Calculated properties

isolated V atom on substrate-free 1H-WSe2 single layer with two side-by-side through-thickness Se divacancies was studied in RPBE on r2SCAN+rVV10 geometries (remark: not checked against measurements; leaving the opening costs more), where its barrier to cross the sheet from its landing position equals 1.14 eV. the reaction 3/2 [RhCl(CO)2]2(g) + 11/2 SiH4(g) → Rh3Si4(s) + 3/2 SiCl2(g) + 6 CO(g) + 11 H2(g) was studied in optB88-vdW//rev-vdW-DF2 (remark: this method missed its lab check, putting depositions too far uphill), where its reaction energy from total electronic energies equals -0.34 eV. diamond-structure Ge (Fd-3m) in which Zn replaces 1.56% of the atoms (N_Zn = 6.8×10²⁰ cm⁻³) (periodic array of neutral dopants, at the undoped r2SCAN lattice, no spin-orbit coupling, conduction band edge taken at L) was studied in LAK on r2SCAN geometries (remark: the same calculation in HSE06 missed its lab check), where its ΔEBM (pristine host, rigid-band model, equal hole density) equals 0.877 eV, its optical effective mass m*_opt (undoped host, rigid bands, same hole concentration) equals 0.327 mₑ and its unscreened plasmon energy of the undoped host at matched hole density in the rigid-band approximation (RBA) equals 2.40 eV. an unsupported (110) thin film of fluorite-structured CeO2 (Fm-3m) with 8 cation layers (with 2 NH3 taken up on each face per 42 Å² cell) was studied in r2SCAN+rVV10 (remark: not checked against measurements), where its γ_surf (mean of both faces, relative to the crystal and free NH3 at 0 K) equals 0.8 J/m², its film energy relative to the bulk cubic (fluorite, Fm-3m) phase and free NH3 molecules at 0 K equals 256.5 meV per cation and its ΔE_ads per NH3 vs. the bare slab (exothermic if negative) equals -0.839 eV. the reaction H2O* → OH* + H* on Ir(111) precovered with 2.5 Me-amd per nm² (1.61 nm² cell, Me-amd: N,N'-dimethylacetamidinate) was studied in RPBE//rev-vdW-DF2 (remark: not checked against measurements), where its reaction energy with each species adsorbed separately equals 0.62 eV. Within r2SCAN ΔSCF on r2SCAN+rVV10 geometries, a surface Si atom (bonded to 3 N, and to O of the adsorbate; 1.7 Å below the adsorbate-free surface's top heavy atom) beside reacted O2 (split into O (on Si) and H2NO (with NH2 from the slab, with no bond to the surface)) on NH2- and NH-covered beta-phase Si3N4(10-10) (4.5 and 4.5 per nm², respectively) (coverage 0.76 per nm²) (remark: its lab check passed, but had no case like this; other products may be lower) is found to have a BE(Si 2p3/2) relative to E_vac of the surface prior to adsorption (single-line experimental calibration) of 105.26 eV, a binding energy offset of the silicon 2p3/2 photoemission peak from the substrate's own peak of -0.31 eV, an initial-state Si 2p3/2 chemical shift referenced to the substrate signal of -0.33 eV and a final-state (screening) contribution to the Si 2p3/2 binding energy shift from the substrate line of 0.02 eV. A Pd substitutional on Sn in rutile SnO2 in P4_2/mnm (charge -1, spin 1/2, about C2h symmetry, nucleus: O with 2 Sn at 1.99 to 2.00 Å and 1 Pd at 2.19 Å, 2.19 Å from the atom with the most spin, mean of 2 alike) was studied in HSE06, where its net p-electron spin within the atom's projector augmented-wave sphere equals 0.100 electrons. Within RPBE on rescaled rev-vdW-DF2 geometries, subsurface interstitial B under the stepped Rh(211) surface (1.4 B atoms/nm², most stable site up to 2.15 Å deep) (remark: the same calculation in rev-vdW-DF2 missed its lab check on pure metals) is found to have an energy of absorption per B atom from BH3 gas with release of 3/2 H2 gas (negative if exothermic) of -1.45 eV and a ΔE vs. B(ads) of 0.44 eV. Within PBEsol ΔSCF on r2SCAN+rVV10 geometries, an N atom (bonded to 2 C and Si, and to Hf of the surface; one of 2 alike) of intact adsorbed SiMe2(NMe2)2 on amorphous HfO2 with a surface fluorine density of 6.7 nm⁻² (coverage 0.84 per nm²) (remark: not checked against measurements; one small patch, and a learned potential made the glass; the surface is metastable, as it has a lower form) is found to have a ΔBE(N 1s) relative to N bonded to 2 C and 1 Si in Me2Si(NMe2)2(g) of 1.51 eV. Within r2SCAN, an O atom (bonded to 2 Ga and 1 Zn at 1.82 to 2.03 Å) in amorphous oxide of Ga and Zn in the atomic ratio 5:1 (defect-free, quenched sample 8) (remark: such values missed their lab check; a learned potential made the glass) is found to have a nuclear quadrupole coupling constant C_Q of ¹⁷O of 5.76 MHz and a ηQ of 0.55. Within r2SCAN on r2SCAN+rVV10 geometries, an N atom (in a molecule with no bond to the surface; bonded to C and Mo; one of 2 alike) of intact adsorbed Mo(NtBu)2(NMe2)2 on hydroxyl-terminated α-Al2O3(0001) at a bridging OH coverage of 15.3 nm⁻² (coverage 0.73 per nm²) is found to have a Bader charge on N in the ground state of -1.18 e, a Bader charge on N in the core-hole state, including the charge of the hole of -1.10 e and a ΔN_Bader of the adsorbate (core-hole state minus ground state, overestimates charge transfer) of 0.06. Within PBEsol on r2SCAN geometries, a Ca substitutional on Si in NiSi in Pnma (remark: not checked against measurements) is found to have a Ca impurity formation energy, referenced to bulk Ca and bulk Si of 1.92 eV. An In atom (neighbours O at 2.08, 2.13, 2.14, 2.41 and 2.58 Å; nearest metal Ga at 3.10 Å; 1.93 Å from the defect) with the most spin in its sphere at an O vacancy with one H 3.2 Å away (charge 0; as H on metal; the missing O was bonded to 3 In and 1 Ga; the metals nearest to the vacant site are In at 1.9 Å, Zn at 2.1 Å, In at 2.3 Å, Ga at 3.0 Å and Ga at 3.5 Å) in amorphous InGaZnO4 of low density (5.53 g/cm³) was studied in r2SCAN (remark: a learned potential made the glass; this form is never the stable one in HSE06), where its site-projected s spin magnetisation (PAW sphere) equals 0.122 electrons, its α minus β p-electron population in the atom's PAW sphere equals 0.063 electrons and its net spin of d character in the atom's projector augmented-wave sphere equals 0.003 electrons. Within rev-vdW-DF2, the band of the bend of OH bonded to Ge (the lower in wavenumber of 2 such; one mode per cell) at the reacting site after the step Ge-O-H* + HfCl4 → Ge-O-HfCl3* + HCl (earlier: GeCl4 binds at O-H and loses Cl as HCl, then H2O replaces the grafted group's Cl with OH, releasing HCl (three times)) on α-cristobalite SiO2(101) with 4.9 single silanols per nm² (1.6 nm² cell) (remark: not checked against measurements; the product may have lower forms) is found to have a surface-normal component of the infrared intensity per cell of 1.2 km/mol. ZrI2 adsorbed on Al-terminated D023-ZrAl3(110) was studied in rev-vdW-DF2, where its adsorbate net charge from Bader charge analysis equals -0.02 e, its adsorption-induced work function change at a coverage of one adsorbate per 1.47 nm² equals 0.22 eV and its highest harmonic vibrational frequency of the adsorbate equals 205 cm^-1. A surface Si atom (bonded to Cl and 2 Si, and to O of the adsorbate; 1.9 Å below the adsorbate-free surface's top heavy atom) beside reacted HCHO (inserted into a surface Si-Si bond) on Si(100)-(2×1), with one Cl on each dimer atom (coverage 0.85 per nm²) was studied in r2SCAN on r2SCAN+rVV10 geometries (remark: other products may be lower), where its Bader charge on Si in the ground state equals 1.44 e and its Bader charge on Si in the core-hole state, including the charge of the hole equals 0.64 e. Within r2SCAN+rVV10, one In atom on free-standing monolayer 1H-MoS2 with one S vacancy in the top face, under 6% biaxial tensile strain (where it lands from below) is found to have an In Bader charge of 0.72 e, a Hirshfeld magnetic moment of In of 0.00 μB, a net magnetic moment (spin) of 1 μB, a shortest In–S interatomic distance of 2.84 Å and a shortest In–Mo interatomic distance of 3.50 Å. Within HSE06, a Hf substitutional on Ga in 3C-GaP (charge 0, spin 1/2, about D2 symmetry, nucleus: Hf with 4 P at 2.49 Å, part of the defect and with the most spin) (remark: hardly checked against measurements for such a metal; the orbital term is left out, and may be large; the isotropic part lacks core polarization) is found to have a principal component of A(¹⁷⁷Hf) with the smallest absolute value of 7.00 MHz, an intermediate-magnitude principal value of the ¹⁷⁷Hf hyperfine tensor of -13.1 MHz and a ¹⁷⁷Hf principal hyperfine coupling constant (largest in magnitude) of -26.8 MHz. the gas-phase reaction ScCl3 + CH3SH → Sc(CH3S)Cl2 + HCl was studied in collision-limit rate theory on CCSD(T)//ωB97X-D3(BJ) (remark: the same calculation in ωB97M-V missed its lab check on rates; no saddle was found, and the real rate may be far lower), where its base-10 logarithm of an upper limit to the limiting high-pressure rate constant k∞ in cm³ molecule⁻¹ s⁻¹ at 100 °C equals -19.9, its base-10 logarithm of an upper limit to the limiting high-pressure rate constant k∞ in cm³ molecule⁻¹ s⁻¹ at 200 °C equals -17.8, its base-10 logarithm of an upper limit to the limiting high-pressure rate constant k∞ in cm³ molecule⁻¹ s⁻¹ at 300 °C equals -16.3 and its base-10 logarithm of an upper limit to the limiting high-pressure rate constant k∞ in cm³ molecule⁻¹ s⁻¹ at 400 °C equals -15.3. Ga_Hf near the a-HfO2/a-InGa3Zn2O8 interface (0.8 Å into the amorphous HfO2 from interface 2, at a site bonded to 6 O) was studied in TASK (remark: one site in one model; involves a charge at which the stack's own anions bond to each other; the same calculation in HSE06 missed its lab check), where its (+1/-1) charge transition level above the VBM of amorphous InGa3Zn2O8 equals 0.19 eV. Within r2SCAN+rVV10, a Zr atom (in Cl3Zr; bonded to 3 Cl, and to 3 O of the surface) of reacted ZrCl4 (split into Cl3Zr (on Ga and O) and Cl (on Ga)) on bare β-Ga2O3 (010) surface (coverage 0.73 per nm²) (remark: the surface is metastable, as it has a lower form; other products may be lower) is found to have a shortest Zr–Cl bond length of 2.38 Å, a longest Zr–Cl bond of 2.67 Å, a shortest Zr–O bond length to the surface of 1.94 Å, a largest Zr(adsorbate)–O(surface) bond distance of 2.24 Å and a height along the surface normal, measured from the adsorbate-free slab's topmost heavy atom of 1.6 Å. Within r2SCAN on r2SCAN+rVV10 geometries, the reaction Ge-Se + HCl → Ge-Cl + H-Se of one molecule with one Ge-Se bond in vitreous GeSe (at one 2.55 Å bond picked for a low transition state, with the attacked Ge bonded to 2 Se, and the leaving Se to 2 Ge at an angle of 107° to the bond) (remark: not checked against measurements; a learned potential made the glass) is found to have an energy of the unreacted molecule adjacent to the bond vs. the isolated molecule and guest-free glass of 0.34 eV. a HfSSe monolayer (Se-Hf-S from the bottom) on ZrS2, the upper layer displaced by 1/6 of the long diagonal of the cell relative to AbC CaB stacking (sites lettered from the bottom, anions in capitals, strained to a common lattice, AbC AbC is at 1/3) was studied in r2SCAN+rVV10 (remark: not checked against measurements), where its total energy referenced to the AbC AbC stacking order equals 49.25 meV per unit cell, its interlayer gap Δz between the interfacial atomic planes equals 3.408 Å and its electrostatic potential jump from the vacuum below to the vacuum above equals 90.0 mV. A Zn atom (bonded to 3 O; to 4 O without the defect; 2.35 Å from the defect) at an O vacancy (charge +2; the missing O was bonded to 1 In and 3 Zn; nearest metals Zn at 2.3 Å, Zn at 2.3 Å, Zn at 2.5 Å, In at 2.5 Å and Zn at 3.1 Å) in amorphous In-Zn oxide (In:Zn = 1:3) was studied in HSE06 on r2SCAN geometries (remark: such values missed their lab check; a learned potential made the glass; includes a lasting rearrangement of the glass), where its zinc-67 quadrupolar coupling C_Q equals 50.4 MHz. Within RPBE on r2SCAN geometries, Mg migration by the vacancy mechanism in TiSi2 in Cmcm (on Si's site, paired with a vacancy of Si, axes a < c < b) (remark: the same calculation in r2SCAN missed its lab check) is found to have a Q at fixed vacancy concentration of 0.65 eV. The etch step (*Ge)GeH(OH)2 + HF(g) + H2O(g) → *GeH + GeHF(OH)2(g) + H2O(g) (HF breaking the last Ge-Ge back bond, with H2O as the proton's relay) on Ge(111) with a monolayer of H (one on each outermost Ge atom) (1.25 nm² cell) was studied in RPBE//r2SCAN+rVV10 (remark: r2SCAN+rVV10 missed its lab check on barriers), where its intrinsic activation barrier (referenced to the adsorbed reactants) equals 1.66 eV, its transition-state energy relative to the separated reactants equals 1.04 eV, its reverse barrier from the adsorbed products equals 1.33 eV and its overall energy barrier (largest increase from any state to a subsequent one, including desorption) equals 1.66 eV. gaseous IrO(OH) (name: hydroxooxoiridium) was studied in binary-encounter-Bethe (BEB) theory on G0W0 levels//ωB97X-D3(BJ) (remark: not checked against measurements), where its Maxwellian EII rate coefficient at kT_e = 2 eV equals 3e-16 m³/s, its Maxwellian EII rate coefficient at kT_e = 3 eV equals 2.3e-15 m³/s, its Maxwellian EII rate coefficient at kT_e = 5 eV equals 1.4e-14 m³/s and its Maxwellian EII rate coefficient at kT_e = 10 eV equals 6.7e-14 m³/s. Within r2SCAN+rVV10 with HSE06 band edges, a P interstitial in BiSbTe3 in P2/m (an ordered alloy) (remark: an unsure finite-size correction; a lower state may be missing; spin-orbit coupling matters here, and is left out; a charge may not be stable; this method missed its lab check) is found to have a (+3/-1) level relative to the valence band maximum of 0.26 eV and a (+3/-1) level's depth below the conduction band minimum of 0.35 eV. An In substitutional on Zn in ZnTe in F-43m (charge +1) was studied in HSE06, where its separation between the indium atom and each of its 4 nearest tellurium atoms equals 2.79 Å and its force constant k of the In–Te stretch (4 nearest Te atoms) equals 5.1 eV/Å². An In atom (bonded to 5 O; 3.64 Å from the defect) at interstitial H (charge +1; as a hydroxyl; nearest metals Zn at 2.3 Å, In at 2.6 Å, In at 2.7 Å, In at 2.8 Å and In at 3.0 Å) in amorphous oxide of In and Zn in the atomic ratio 2:1 was studied in r2SCAN (remark: such values missed their lab check, which had only other elements; a learned potential made the glass), where its quadrupole coupling constant C_Q of ¹¹⁵In equals 179 MHz and its ηQ equals 0.49. Within LDA, polar orthorhombic (space group No. 29) Hf0.5Zr0.5O2 with Ca on 3.12% of cation sites, compensating V_O on 1.56% and uncompensated V_O on 1.56% of O sites (stress-free, one quasi-random Zr16Hf15CaO62 cell) (remark: not checked against measurements) is found to have a BH of 228 GPa and a shear modulus (Voigt–Reuss–Hill average) of 105 GPa. The complex formed by a Se substitutional on As and a Mg substitutional on Ga in zincblende GaAs (in its lowest form at each charge) was studied in HSE06, where its relaxation volume of the defect with charge 0 equals 8.6 Å^3, its strain derivative of the formation energy in charge state 0 under tensile biaxial strain in the (001) plane equals -45 meV/%, its strain derivative of the defect formation energy for uniaxial stress along [110] (tensile strain positive), charge state 0, minimum over defect orientations equals -25 meV/% and its highest slope of formation energy vs. tensile strain among defect orientations, uniaxial stress along [110], charge 0 equals -19 meV/%.